Computed values

| crystal | space group | system | method | remark | result |
|---|---|---|---|---|---|
| scission of surface-bound CH$_2$OH into surface-bound CH$_2$ and OH on Rh(111) | - | - | harmonic transition-state theory on optB88-vdW//rev-vdW-DF2 | the same calculation in rev-vdW-DF2 missed its lab check on barriers | 200 °C forward rate constant, log10(k/s⁻¹) 4.1; 300 °C forward rate constant, log10(k/s⁻¹) 5.7; 400 °C forward rate constant, log10(k/s⁻¹) 6.8; base-10 logarithm of the per-site reverse rate constant in s⁻¹ at 300 °C and unit coverages 2.9 |
| substitutional Ag at the Rh site 0.2 Å below the Al/Rh-terminated RhAl(110) surface | - | - | rev-vdW-DF2 | - | Ag z-coordinate relative to the top atoms of the clean slab (positive towards vacuum) 0.13 Å; distance of Ag from the ideal lattice position 0.32 Å; Ag–Al nearest-neighbour distance 2.68 Å; Ag–Rh nearest-neighbour distance 2.97 Å; Bader effective charge of Ag -0.81 e; max. host atom displacement 0.12 Å |
| clean Ru(0001) | - | tetrakis(dimethylamido)hafnium adsorbed on a full inhibitor layer of iodoethane (bound by EtI → C2H4* + I* + ½ H2; 2.5 per nm²), less one molecule per cell,, 1.57 nm² periodic slab, gas held at 10 Pa | transition-state theory on rev-vdW-DF2//r2SCAN+rVV10 | not checked against measurements; the inhibitors move aside, over an unknown barrier; with estimated vibrations | log₁₀ of the equilibrium fractional surface coverage of the undissociated molecule at 250 °C, reactions excluded -12.0 |
| amorphous indium gallium oxide with an atomic In:Ga ratio of 1:2 | - | O atom (bonded to 3 Ga; to 1 In and 2 Ga without the defect; 2.05 Å from the defect) at interstitial H (charge -1; as a hydroxyl; nearest metals In at 2.6 Å, In at 2.7 Å, Ga at 2.9 Å, Ga at 3.0 Å and Ga at 3.2 Å) | r2SCAN | such values missed their lab check; a learned potential made the glass; metals trap two of the electrons, and in HSE06 such forms are almost never as stable as charge +1; includes a lasting rearrangement of the glass | C_Q (e²qQ/h) of ¹⁷O 4.58 MHz; asymmetry η$_Q$ of the quadrupole coupling tensor 0.48 |
| hydrogenated amorphous silicon carbide (SiC:H) with 42% H (modelled as Si40C44H60) | - | reaction Si-Si + NH3 → Si-NH2 + H-Si of one molecule with one Si-Si bond, at one 2.39 Å bond picked for a low product, with the attacked Si bonded to 1 H, 2 C and 1 Si, and the leaving Si to 2 C and 2 Si at angles of 95°, 115° and 130° to the bond | r2SCAN+rVV10 | this method missed its lab check on reaction energies; the glass is a bond-switching model | ΔE$_r$ with respect to the isolated gas molecule and the empty glass host (exothermic if < 0) -0.38 eV |
| the gas-phase dissociative ionization e⁻ + n-C5H12 → CH3CH2CH2CH2CH2 + H⁺ + 2 e⁻ | - | parent molecule: pentane | r2SCAN-D4//ωB97X-D3(BJ) | - | thermochemical reaction threshold ΔE(0 K) 17.68 eV |
| Al$_3$Pt$_2$ | P-3m1 | - | r2SCAN+SOC + Boltzmann transport | the same calculation in r2SCAN missed its lab check | ρ$_{ph}$ along the a axis at 295 K 5.53 μΩ cm; electrical resistivity due to phonon scattering at 295 K, current along c 11.3 μΩ cm; directionally averaged electron-phonon resistivity at 295 K 6.67 μΩ cm |
| InAs:Te (F-43m, [Te] = 1.1×10²¹ cm⁻³, 6.25% of the As sublattice) | - | periodically repeated neutral impurity, at the pure host's r2SCAN+rVV10 lattice constants, SOC not included | LAK on r2SCAN geometries | not checked against measurements | Fermi-surface band velocity as a fraction of the undoped band's, corrected for folding by the dopant superlattice 1; Fermi-surface spectral weight of the unfolded band 97 %; Te character of the band at the Fermi surface 2.8 %; band weight on replaced host atom (undoped, at FS) 2.9 % |
| rock-salt ScSe | - | r²SCAN geometry | LAK | the lattice has imaginary phonons at 295 K in one or more functionals | product of bulk resistivity and electron mean free path, ρ₀λ, for constant mean free path 9.59 ×10⁻¹⁶ Ω m² |
| ZB AsGa | - | Na$_{\mathrm{Ga}}$, under the most favourable growth conditions for the dopant, Δμ_Na = -0.92 eV and Δμ_Ga = -0.79 eV relative to the elemental phases | r2SCAN with HSE06 band edges | not checked against measurements | E$_{form}$ at the VBM (q = -1) 2.83 eV; E$_{form}$ at the VBM (q = -2) 3.60 eV; formation energy with the Fermi level at midgap 2.16 eV |
| bare Co(0001) | - | reaction [C4H7O]* + HfCl4 → Cl* + [C4H7O]HfCl3* at a full inhibitor layer of butanal (bound by butanal → C4H7O* + ½ H2; 6.1 per nm²), less one molecule per cell,, 1.47 nm² cell, gas at 10 Pa | transition-state theory on optB88-vdW//r2SCAN+rVV10 | not checked against measurements; from a constrained structure, not a true saddle; the product can fall back, so it assumes a further step that takes 1 s; the reference layer relaxed to a lower form; the top may be a constrained point on the way into the layer; with estimated vibrations | lg(r$_{net}$ / s⁻¹) per site, competing pathways excluded, T = 150 °C -6.7; lg(r$_{net}$ / s⁻¹) per site, competing pathways excluded, T = 250 °C -5.5; lg(r$_{net}$ / s⁻¹) per site, competing pathways excluded, T = 350 °C -6.0 |
| dissociative electron ionisation of an isolated CHF$_2$OCH$_3$ molecule into CHF$_2$⁺, neutral OCH$_3$ and 2 outgoing electrons | - | parent molecule: difluoromethyl methyl ether | r2SCAN-D4//ωB97X-D3(BJ) | - | thermochemical reaction threshold ΔE(0 K) 12.78 eV |
| anatase TiO$_2$:Nd (2 Nd replacing Ti, 1 O vacancy, 8-formula-unit cell) | - | lowest in energy of the arrangements tried, cell shape and volume relaxed | LDA | the same calculation in r2SCAN+rVV10 missed its lab check; the rutile cell is partly reconstructed; the anatase cell is probably only metastable; the anatase cell is partly reconstructed; these methods wrongly put other TiO2 phases below rutile | energy relative to rutile -117.8 meV per formula unit |
| adlayer of Cp on Al-terminated θ-CuAl2(001) | - | surface cell area 1.46 nm² | rev-vdW-DF2 | - | φ (coverage 2.7 nm⁻²) 4.23 eV; q$_{Bader}$ per adsorbate (average, 2.7 nm⁻²) -1.82 e; φ (coverage 3.4 nm⁻²) 4.20 eV; q$_{Bader}$ per adsorbate (average, 3.4 nm⁻²) -1.16 e; φ (coverage 4.1 nm⁻²) 4.09 eV; q$_{Bader}$ per adsorbate (average, 4.1 nm⁻²) -1.30 e |
| neutral Cr atom interacting with a neutral Ag atom in vacuum | - | lowest electronic state found, relative to the separated-atom limit | scalar-relativistic ωB97M-V | not checked against measurements | interatomic potential at 0.25 Å 11460.4 eV; interatomic potential at 0.3 Å 7393.5 eV; interatomic potential at 0.35 Å 4969.0 eV; interatomic potential at 0.4 Å 3466.7 eV; interatomic potential at 0.45 Å 2491.0 eV; interatomic potential at 0.5 Å 1840.2 eV |
| one Ir atom on a free-standing 1H-MoS$_2$ sheet with an O impurity on one S site of the upper surface | - | - | r2SCAN+rVV10 | this method missed its lab check | saddle-point energy for permeation relative to the free atom -0.34 eV; energy of the penetration transition state referenced to bulk Ir 7.25 eV; energy change from an adatom on the pristine sheet to the transition state for crossing the sheet 2.86 eV |
| α-quartz SiO2(0001) with 9.7 geminal silanols per nm² | - | Hf atom (in C11H25HfN3; bonded to 3 N and 5 C, and to O of the surface) of reacted HfCp(NMe2)3 (turned into C11H25HfN3 (with H2 from the slab, on O)), coverage 0.70 per nm² | r2SCAN+rVV10 | other products may be lower | shortest Hf–N bond 2.07 Å; length of the longest hafnium–nitrogen bond 2.39 Å; shortest Hf–C bond 2.48 Å; length of the longest hafnium–carbon bond 2.52 Å; r(Hf_ads–O_surf) 2.02 Å; height above the topmost non-hydrogen atom of the adsorbate-free surface 2.4 Å |
| the reactant complex of the gas-phase insertion IrCl(CO)3 + SiCl2 → Ir(SiCl3)(CO)3 | - | singlet | ωB97X-D3(BJ) | - | Ir–Cl distance (bond broken in the reaction) 2.43 Å; Ir-Cl Mayer bond order (bond broken by the reaction) 0.61; Ir–Si distance (bond formed in the reaction) 2.20 Å; Mayer bond order of the Ir–Si bond formed in the reaction 1.18; Si–Cl distance (bond formed in the reaction) 4.24 Å; Mayer bond order of the Si–Cl bond formed in the reaction 0.07 |
| Li$_2$PtSb | F-43m | - | PBEsol + Boltzmann transport with electron-phonon scattering | the same calculation in r2SCAN missed its lab check | phonon-limited electrical resistivity at 295 K 16.0 μΩ cm; electron mean free path at 295 K, ρλ/ρ$_{ph}$ 7.17 nm |
| C:HfO$_2$ in the non-polar Pbcn phase, 3.12% C on cation sites | - | no applied stress, one SQS realization with cell contents Hf$_{31}$CO$_{64}$ | HSE06 on r2SCAN+rVV10 geometries | not checked against measurements | ΔE relative to the polar Pca2_1 phase 29.8 meV per formula unit |
| amorphous phase of In-Ga-Zn-O with 5:1:3 cation stoichiometry | - | O atom (bonded to 4 In at 2.16 to 2.35 Å), quenched structure 1, no defects | LAK on r2SCAN geometries | such values missed their lab check; a learned potential made the glass | C_Q (e²qQ/h) of ¹⁷O -2.21 MHz |
| clean Ir(111) | - | surface Ir atom (bonded to H and 9 Ir, and to Al of the adsorbate; 0.1 Å above the adsorbate-free surface's top heavy atom) beside reacted AlHMe2 (split into CH3Al (on Ir), H (on Ir) and CH3 (on Ir)), θ = 0.98 nm⁻² | r2SCAN+rVV10 | other products may be lower | Ir–H bond length 1.61 Å; shortest Ir–Ir bond length 2.69 Å; longest Ir-Ir bond distance 2.82 Å; d(Ir–Al_ads) 2.52 Å |
| CuSb$_2$Y | P4/nmm | r²SCAN geometry | r2SCAN+SOC + Boltzmann transport with a constant relaxation time | the same calculation in r2SCAN missed its lab check on Hall coefficients for a constant mean free path; the mean Hall coefficient's sign depends on the scattering that is assumed; so anisotropic that a polycrystal's value can lie far from the mean | ordinary low-field Hall coefficient R$_H$ for B ∥ a at 295 K (negative for electrons) -9.34 ×10⁻¹⁰ m³/C; normal Hall coefficient at 295 K in a weak magnetic field parallel to c (negative for n-type conduction) 0.892 ×10⁻¹⁰ m³/C; low-field ordinary Hall constant at 295 K, averaged over field directions (positive if hole-like) -5.93 ×10⁻¹⁰ m³/C |
| an isolated pair of neutral Zn and W atoms | - | lowest electronic state found | scalar-relativistic r2SCAN | - | highest occupied molecular orbital energy at a separation of 1.4 Å -4.37 eV; highest occupied molecular orbital energy at a separation of 1.5 Å -4.13 eV; highest occupied molecular orbital energy at a separation of 1.6 Å -3.91 eV; highest occupied molecular orbital energy at a separation of 1.8 Å -4.13 eV; highest occupied molecular orbital energy at a separation of 2 Å -4.25 eV; highest occupied molecular orbital energy at a separation of 2.2 Å -4.33 eV |
| a-HfO$_2$/a-InGaZn$_4$O$_7$ interface with a nearby oxygen vacancy | - | distance to interface 1 = 1.0 Å, in a-HfO$_2$, neighbors 2 × Hf, 1 × Zn, E$_F$ − E$_{VBM}$(a-InGaZn$_4$O$_7$) = 0, μ from the O$_2$ molecule | r2SCAN | one site in one model; not checked against measurements | formation energy of the 0 charge state 5.49 eV |
| otherwise H-covered Si(001)-2×1, with one Ga atom in the nearest like top site that isn't bonded to the site | - | reaction Cl* + H* → HCl(g) (recombinative desorption) at the two atoms of one dimer (Si-Cl and Si-H), no H on Ga, 2.36 nm² cell | transition-state theory on r2SCAN+rVV10 | this method missed its lab check on barriers; the products lie above the transition state; the saddle may be that of another motion | log10 of the rate coefficient for crossing the barrier, in s⁻¹, at 400 °C -6.1; log10 of the rate coefficient for crossing the barrier, in s⁻¹, at 600 °C -1.3; log10 of the rate coefficient for crossing the barrier, in s⁻¹, at 800 °C 1.8; log10 of the rate coefficient for crossing the barrier, in s⁻¹, at 1000 °C 3.9 |
| freestanding (101)-oriented nonpolar Pbcn HfO$_2$ thin film with a thickness of 7 cation layers | - | bare slab, Miller indices for a 4.9 × 5.7 × 5.2 Å cell | r2SCAN+rVV10 | not checked against measurements | effective CN in cation plane 7, counted from the surface of higher vacuum energy 4.6 |
| amorphous indium gallium oxide with an atomic In:Ga ratio of 2:1 | - | In atom (neighbours O at 2.08, 2.08, 2.14, 2.23 and 2.24 Å; nearest metal Ga at 2.93 Å; 4.87 Å from the defect) at an O vacancy (charge +1; the missing O was bonded to 4 In; nearest metals In at 2.1 Å, In at 2.2 Å, In at 2.3 Å, In at 2.7 Å and Ga at 3.6 Å) | r2SCAN | a learned potential made the glass; this form is never the stable one in HSE06 | s-orbital spin population in the atom's PAW sphere 0.003 electrons; l = 1 projected spin population in the atom's PAW augmentation sphere 0.002 electrons; atomic d spin population ρ$_d$ within the PAW radius 0.000 electrons |
| β-Si3N4 | P63/m | Mg on Si's site, charge -1, spin 1/2, about Cs symmetry | DD-PBE0 on HSE06 geometries | - | N↑ − N↓ summed over all Mg atoms 0.00 electrons; N↑ − N↓ summed over all N atoms 0.99 electrons; N↑ − N↓ summed over all Si atoms 0.01 electrons |
| gaseous ReO2Br | - | name: bromodioxorhenium | binary-encounter-Bethe (BEB) theory on Hartree-Fock orbitals with an ωB97M-V threshold | not checked against measurements; Hartree-Fock's electronic state may differ from DFT's | electron-impact total ionization cross section (TICS) at 10 eV 0.0103 Å²; electron-impact total ionization cross section (TICS) at 12 eV 0.234 Å²; electron-impact total ionization cross section (TICS) at 15 eV 0.970 Å²; electron-impact total ionization cross section (TICS) at 20 eV 3.13 Å²; electron-impact total ionization cross section (TICS) at 30 eV 6.33 Å²; electron-impact total ionization cross section (TICS) at 50 eV 9.11 Å² |
| w-GaN:Sc with Sc at 41.7% of cation sites | - | (0001) growth plane, +1% biaxial strain, disorder represented by a single quasi-random Ga$_{28}$Sc$_{20}$N$_{48}$ supercell | LDA | not checked against measurements | longitudinal bulk acoustic wave velocity along the c axis, open circuit 6.59 km/s |
| the gas-phase dissociative electron attachment e⁻ + RhCl(OH) → RhCl⁻ + OH | - | - | CCSD(T)//ωB97X-D3(BJ) | not checked against measurements | thermochemical reaction threshold ΔE(0 K) 1.50 eV |